GAM run on BaSrUCoO6 (F-43m) finished: volume = 14.8 Å³ per atom
HSE06 run on Hg3ZnSe2Te2 (#160), Hg(Se)× center (next to 1 Hg and 3 Zn), 32-atom supercell, referenced to the pure elements (remark: doubtful: it includes the strain energy of another functional's geometry) finished: formation energy = 2.69 eV
rev-vdW-DF2 run on MgHf2C (#166), B(C) center, 1 in every 13 substituted finished: density of states within about 0.4 eV of the Fermi level = 0.419 states/eV per atom
r2SCAN run on Ba2Ag2S2Se (#2), I(S) center, 1 in every 10 substituted finished: lattice constant a = 4.502 Å, lattice constant b = 6.363 Å, lattice constant c = 7.757 Å, mean distance from the doped site to its 2 nearest neighbours = 3.240 Å, change in volume per atom = 1.919 %
HSE06 run on Ba5SSe4 (#71), Cl(Se) center (site 2 of 2), 1 in every 20 substituted finished: substitution energy = 0.28 eV
MACE-MPA-0 (machine-learned potential) run on LaFe (#166) finished: elastic constant C11 = 49.45 GPa, elastic constant C12 = 31.74 GPa, elastic constant C13 = 14.80 GPa, elastic constant C33 = 45.24 GPa, elastic constant C44 = 1.97 GPa
r2SCAN run on Ag2Al2Se3S (C2) finished: elastic Debye temperature = 228.7 K
PET-OMat-S (machine-learned potential) run on Ba2CN2Br2 (#12) finished: formation energy = -1.55 eV per atom
PET-OMat-S (machine-learned potential) run on Mn4Al3GaGe4 (#107) finished: shear modulus (Hill average) = 57.13 GPa, Young's modulus (Hill average) = 147.4 GPa, highest zone-centre vibration of the computed cell = 328.8 cm⁻¹, energy of mixing from MnGaGe and MnAlGe in the P4/nmm structure = 1.307 meV/atom, Poisson's ratio (Hill average) = 0.290, longitudinal speed of sound in a polycrystal = 5.620 km/s
HSE06 run on Pt4CuGa (C2/m), (100) surface, 11.0 Å film (remark: doubtful: it includes the strain energy of another functional's geometry) finished: surface energy = 1.78 J/m²
PBEsol run on Sc6PdSi2(10-10) slab (#189), 6.3 Å slab finished: work function = 3.05 eV
r2SCAN+SOC run on Ti6PdBi (Pm-3), neutral Bi vacancy, 32-atom cell, from the pure elements (remark: doubtful: it includes the strain energy of another functional's geometry) finished: formation energy = 3.46 eV
r2SCAN run on LaCoC2 (#9) finished: formation energy = -0.37 eV per atom
r2SCAN run on Sr3Pd4Sb4 (#71), Pd(i)× center, 33-atom supercell, referenced to the pure elements finished: formation energy = 0.03 eV
PBEsol run on Y4PdNi (#15) (remark: without LO-TO splitting) finished: highest zone-center phonon frequency = 180 cm⁻¹
PBEsol run on Hf3Ta2C5 (#12), V(Hf)× center (site 1 of 2), 30 atoms/cell finished: density of states within about 0.4 eV of the Fermi level = 0.194 states/eV per atom